Simulation summary

## HfSSe (P3m1), -4.5% biaxial strain in the (0001) plane, other dimensions held
r2SCAN+D3(BJ) results
E(ε) − E(0): 56.24 meV atom⁻¹
mean biaxial stress (tension positive): -9.157 GPa